Computed values

Calculations on H<sub>i</sub> in Ta<sub>2</sub>MoBeB<sub>5</sub> (space group C2) with r2SCAN meta-GGA yield a binding energy of one added H atom of -2.01 eV, a volume that one added H atom takes up of 3.1 Å³ and a change of the cell's net moment with one H atom added of 0.00 μB.

With r2SCAN meta-GGA, we obtain for H<sub>i</sub> in HoRuGa<sub>3</sub> (space group Pm-3m) (remark: 4f moments left out) a binding energy of one added H atom of -0.19 eV, a volume that one added H atom takes up of 3.1 Å³ and a change of the cell's net moment with one H atom added of 0.00 μB.

Calculations on interstitial H in ReAlSi (space group P4/nmm) with r2SCAN meta-GGA yield a binding energy of one added H atom of -1.58 eV, a volume that one added H atom takes up of 3.3 Å³ and a change of the cell's net moment with one H atom added of 0.00 μB.

Calculations on H<sub>i</sub> in Ca<sub>5</sub>Pt<sub>2</sub>Bi (space group I4/mcm) with r2SCAN meta-GGA yield a binding energy of one added H atom of 0.93 eV, a volume that one added H atom takes up of -7.0 Å³ and a change of the cell's net moment with one H atom added of 0.00 μB.

Calculations on interstitial H in Th3CuAl5 (space group P-62m) with r2SCAN meta-GGA yield a binding energy of one added H atom of 0.83 eV, a volume that one added H atom takes up of 0.2 Å³ and a change of the cell's net moment with one H atom added of 0.00 μB.

Calculations on interstitial H in Y3Pd (space group Pnma) with r2SCAN meta-GGA yield a binding energy of one added H atom of 1.00 eV, a volume that one added H atom takes up of 1.8 Å³ and a change of the cell's net moment with one H atom added of -0.86 μB.

Calculations on H<sub>i</sub> in NbCu<sub>4</sub>Al<sub>8</sub> (space group I4/mmm) with r2SCAN meta-GGA yield a binding energy of one added H atom of -0.76 eV, a volume that one added H atom takes up of 3.0 Å³ and a change of the cell's net moment with one H atom added of 0.00 μB.

With r2SCAN meta-GGA, we obtain for interstitial H in HfTa2C3 (space group Immm) a binding energy of one added H atom of -1.72 eV, a volume that one added H atom takes up of 3.6 Å³ and a change of the cell's net moment with one H atom added of 0.00 μB.

With r2SCAN meta-GGA, we obtain for H<sub>i</sub> in AcPdCu<sub>4</sub> (space group Cmmm) a binding energy of one added H atom of -0.05 eV, a volume that one added H atom takes up of 2.8 Å³ and a change of the cell's net moment with one H atom added of 0.00 μB.

With r2SCAN meta-GGA, we obtain for H<sub>i</sub> in CaPd<sub>6</sub>Bi (space group Pmma) a binding energy of one added H atom of 0.46 eV, a volume that one added H atom takes up of 3.3 Å³ and a change of the cell's net moment with one H atom added of 0.00 μB.

With r2SCAN meta-GGA, we obtain for H<sub>i</sub> in Sc<sub>2</sub>MgZrSb<sub>4</sub> (space group I4/mmm) a binding energy of one added H atom of -0.82 eV, a volume that one added H atom takes up of -1.3 Å³ and a change of the cell's net moment with one H atom added of 0.00 μB.

Calculations on interstitial H in DyCoGa5 (space group P4/mmm) with r2SCAN meta-GGA (remark: 4f moments left out) yield a binding energy of one added H atom of -0.63 eV, a volume that one added H atom takes up of 4.8 Å³ and a change of the cell's net moment with one H atom added of 0.00 μB.

Calculations on H<sub>i</sub> in Tc<sub>2</sub>Al<sub>2</sub>GeSi (space group Pc) with r2SCAN meta-GGA yield a binding energy of one added H atom of -1.44 eV, a volume that one added H atom takes up of 4.1 Å³ and a change of the cell's net moment with one H atom added of 0.00 μB.

Calculations on H<sub>i</sub> in ZrPd<sub>5</sub>Ga<sub>2</sub> (space group I4/mmm) with r2SCAN meta-GGA yield a binding energy of one added H atom of -0.36 eV, a volume that one added H atom takes up of 3.3 Å³ and a change of the cell's net moment with one H atom added of 0.00 μB.

With r2SCAN meta-GGA, we obtain for interstitial H in SmIr3B2 (space group P6/mmm) (remark: 4f moments left out) a binding energy of one added H atom of -0.62 eV, a volume that one added H atom takes up of 3.4 Å³ and a change of the cell's net moment with one H atom added of 0.00 μB.

Calculations on H<sub>i</sub> in SmPdAl (space group P-62m) with r2SCAN meta-GGA (remark: 4f moments left out) yield a binding energy of one added H atom of 0.29 eV, a volume that one added H atom takes up of 4.6 Å³ and a change of the cell's net moment with one H atom added of 0.80 μB.

With r2SCAN meta-GGA, we obtain for H<sub>i</sub> in Mg<sub>3</sub>Ir (space group P6<sub>3</sub>cm) a binding energy of one added H atom of 0.31 eV, a volume that one added H atom takes up of 3.0 Å³ and a change of the cell's net moment with one H atom added of 0.00 μB.

Calculations on H<sub>i</sub> in YbCu<sub>2</sub> (space group P6<sub>3</sub>/mmc) with r2SCAN meta-GGA yield a binding energy of one added H atom of 0.08 eV, a volume that one added H atom takes up of 4.8 Å³ and a change of the cell's net moment with one H atom added of 0.00 μB.

Calculations on H<sub>i</sub> in YNiTl (space group P-62m) with r2SCAN meta-GGA yield a binding energy of one added H atom of 0.87 eV, a volume that one added H atom takes up of 2.0 Å³ and a change of the cell's net moment with one H atom added of 0.00 μB.

Calculations on H<sub>i</sub> in Gd<sub>3</sub>Y<sub>2</sub>Pt<sub>2</sub>Sb (space group I-42m) with r2SCAN meta-GGA yield a binding energy of one added H atom of 1.15 eV, a volume that one added H atom takes up of 1.2 Å³ and a change of the cell's net moment with one H atom added of -0.07 μB.

Calculations on H<sub>i</sub> in SmThAl<sub>6</sub> (space group P-6m2) with r2SCAN meta-GGA (remark: 4f moments left out) yield a binding energy of one added H atom of -0.25 eV, a volume that one added H atom takes up of 0.9 Å³ and a change of the cell's net moment with one H atom added of 0.00 μB.

With r2SCAN meta-GGA, we obtain for interstitial H in SmOs2Si2 (space group I4/mmm) (remark: 4f moments left out) a binding energy of one added H atom of -0.07 eV, a volume that one added H atom takes up of 1.9 Å³ and a change of the cell's net moment with one H atom added of 0.00 μB.

Calculations on H<sub>i</sub> in Mg<sub>2</sub>Rh (space group I4/mmm) with r2SCAN meta-GGA yield a binding energy of one added H atom of 0.28 eV, a volume that one added H atom takes up of 3.2 Å³ and a change of the cell's net moment with one H atom added of 0.00 μB.

With r2SCAN meta-GGA, we obtain for interstitial H in CaMgNi4 (space group F-43m) a binding energy of one added H atom of 0.31 eV, a volume that one added H atom takes up of 5.3 Å³ and a change of the cell's net moment with one H atom added of -0.65 μB.